Simulation summary

Task: estimate the transition-state theory on HSE06-D3(BJ)//r²SCAN+rVV10 result for the reaction O-[C5H15N2Si]* + Ru(EtCp)2 → O-Ru(EtCp)* + [C5H15N2Si]EtCp (Ru(EtCp)2 = bis(ethylcyclopentadienyl)ruthenium) at a full inhibitor layer of tris(dimethylamino)(methyl)silane (bound by SiMe(NMe2)3 + H* → SiC5H15N2* + C2H7N; 0.7 per nm²) on methylated amorphous SiO2 (a model of SiOCH), with 2.8 Si-CH3 and 1.4 OH per nm² (1.45 nm² cell, gas at 10 Pa) (remark: not checked against measurements; from a constrained structure, not a true saddle; one patch of a glass that a learned potential made; the slab may have a lower form; with estimated vibrations).
Answer: log10 of the rate constant of the reaction from the adsorbed state in s⁻¹ (250 °C) -29.4

Task: estimate the hybrid DFT (HSE06) result for Cl_i in cristobalite-like GeSe2 in I-42d (remark: a lower state may be missing; this method missed its lab check).
Answer: highest stable charge 1 e and lowest stable charge -1 e

Q: What does DFT (r2SCAN) give for Ru migration by the vacancy mechanism in Rh in Fm-3m (on Rh's site, paired with a vacancy of Rh)?
A: The Bader charge of Ru (in the lowest state) is 0.23 e, the magnetic moment of Ru (in the lowest state) is 0.0 μB, the relaxation volume (in the lowest state) is -5.2 Å³ and the shortest Ru-Rh distance (in the lowest state) is 2.66 Å.

Q: What does harmonic transition-state theory on RPBE//rev-vdW-DF2 give for the reaction Al(Me-amd)Cl* → AlCl* + Me-amd* on Al/Ni-terminated NiAl(110) (Me-amd: N,N'-dimethylacetamidinate) (remark: no saddle was found on the path)?
A: The log10 of the forward rate constant in s⁻¹ (200 °C) is 3.4, the log10 of the forward rate constant in s⁻¹ (300 °C) is 5.0, the log10 of the forward rate constant in s⁻¹ (400 °C) is 6.1 and the log10 of the backward rate constant in s⁻¹ (300 °C, per site at unit coverages) is 9.2.

Q: What does DFT-PBEsol give for Mn substituting for Al at the Σ5 (310)[001] symmetric tilt grain boundary in RuAl with the CsCl structure (one segregated atom for every 0.84 nm² of boundary) (remark: not checked against measurements; the host has moments that may be an artifact)?
A: The Rice-Wang change in the work of separation per solute atom (negative if embrittling) (solute at its most stable site on either fracture surface) is 0.21 eV.

Q: What does r²SCAN + T-matrix and Boltzmann transport give for Rh on Mg's site in MgO in Fm-3m (charge +1, no free-carrier scattering, 1e20 defects/cm³) (remark: this method missed its lab check on dopants that give free carriers)?
A: The lattice thermal conductivity at 300 K (with only the defect's mass change) is 44.1 W/(m K).

Q: What does PBE0-D3(BJ)//ωB97X-D3(BJ) give for the reactant complex of the gas-phase reaction Si(OCH3)3(CH2CH2CH3) + Si(O)(OSiH3)3 → Si(OCH3)3(CH2CH2CH2) + Si(OH)(OSiH3)3 (doublet; second reactant: a molecular model of a non-bridging oxygen, which is an Si-O radical; surface modeled: silica) (remark: not checked against measurements)?
A: The enthalpy at 298 K relative to the separated reactants is -37.6 kJ/mol.

Q: What does scalar-relativistic r²SCAN give for the Ar–Hf pair (neutral atoms, isolated) (lowest-energy state found, μ > 0 for Hf(δ+) polarity)?
A: The dipole moment (1.3 Å apart) is 0.09 D, the dipole moment (1.4 Å apart) is 0.04 D, the dipole moment (1.5 Å apart) is -0.22 D, the dipole moment (1.6 Å apart) is -1.31 D, the dipole moment (1.8 Å apart) is -2.07 D and the dipole moment (2 Å apart) is -2.59 D.

Q: What does rev-vdW-DF2 give for the band of the Si-H stretch of SiH bonded to three Si (one mode per cell) at the reacting site after the step Si2H6(g) → Si2H5* + H* (at the two atoms of one dimer (bare Si and bare Si)) on clean Si(001)-2×1 (2.4 nm² cell) (remark: the product may have lower forms)?
A: The mean length of the stretching bonds is 1.507 Å.

Q: What does harmonic transition-state theory on optB88-vdW//rev-vdW-DF2 give for scission of a ring bond in cyclo[CCH(O)CH2CH2CCHCH2CH]*, yielding CCHCH2CHCCH2CH2CHO*, on Ru(0001) (remark: the same calculation in rev-vdW-DF2 missed its lab check on barriers)?
A: The log10 of the forward rate constant in s⁻¹ (200 °C) is 8.6, the log10 of the forward rate constant in s⁻¹ (300 °C) is 9.5, the log10 of the forward rate constant in s⁻¹ (400 °C) is 10.1 and the log10 of the backward rate constant in s⁻¹ (300 °C) is 4.0.

Q: What does optB88-vdW//r²SCAN+rVV10 give for the reaction O-H* + HfCp(NMe2)3 → O-Hf(C5H5)(NMe2)2* + HNMe2 (HfCp(NMe2)3 = (cyclopentadienyl)tris(dimethylamido)hafnium) on amorphous WO3 with 4.1 OH/nm² (model of the native oxide on W) (1.46 nm² supercell) (remark: not checked against measurements; one patch of a glass that a learned potential made)?
A: The reaction energy (from the separated reactants to the adsorbed products) is -2.49 eV, the reaction energy (from the separated reactants to the separated products) is -1.57 eV and the desorption energy of the gaseous product is 0.92 eV.

Q: What does rev-vdW-DF2//r²SCAN+rVV10 give for (3-dimethylaminopropyl)dimethylindium adsorbed on fluorinated bixbyite In2O3(111), with 10.1 F per nm² (coverage 0.56 per nm², reacted: split into InC2H6 (on F and O) and C5H12N (on O), 1 In-C and 1 In-N bonds opened) (remark: not checked against measurements; electrons probably enter the slab's conduction band, so it's sensitive to the cell and method; one of several forms of this termination; other products may be lower)?
A: The reactive adsorption energy from the gas (negative if exothermic) is -2.47 eV.

Q: What does TASK give for V_O near the interfaces of a HfO2/SiO2 bilayer on Si(001) (in HfO2 (amorphous), distance 1.1 Å to the first SiO2–HfO2 boundary, interface 2, site with 3-fold hafnium coordination) (remark: one site in one model; a metastable level in HSE06; the same calculation in HSE06 missed its lab check)?
A: The transition level above valence band of Si (+1/0) is 0.77 eV.

Q: What does B2GP-PLYP-D3(BJ)//ωB97X-D3(BJ) give for the gas-phase ion-pair formation e⁻ + InMe2(hfac) → InMe(hfac)⁺ + CH3⁻ + e⁻ (hfac: hexafluoroacetylacetonato) (remark: not checked against measurements)?
A: The thermochemical threshold energy at 0 K is 9.48 eV.

Task: estimate the r²SCAN+rVV10//rev-vdW-DF2 result for loss of one H atom from adsorbed SiHI3 to the surface, forming SiI3* and H*, on Si-terminated TaSi2(10-12) (remark: not checked against measurements).
Answer: reaction energy (each species adsorbed separately) -1.25 eV

Q: What does rev-vdW-DF2 give for the surface reaction COOH(ads) → CO2(ads) + H(ads) on the Mo/N-terminated (001) plane of β-Mo2N (remark: this method missed its lab check)?
A: The activation barrier from the adsorbed reactant is 0.82 eV.